DFT results

amorphous indium gallium zinc oxide with an atomic ratio of In:Ga:Zn = 2:1:1, O atom (bonded to 3 In and 1 Ga at 1.94 to 2.27 Å), quenched, defect-free, sample ID 6 | LAK on r2SCAN geometries (remark: such values missed their lab check; a learned potential made the glass) | electric quadrupole coupling constant C_Q of the O-17 nucleus -2.27 MHz
Al at the Σ9 (114)[1-10] symmetric tilt grain boundary in fcc Ir, one solute atom per 1.25 nm² | DFT (PBEsol) (remark: the same calculation in r2SCAN missed its lab check) | segregation energy at the preferred site with respect to the substitutional position in bulk Ir (negative = exothermic) -0.42 eV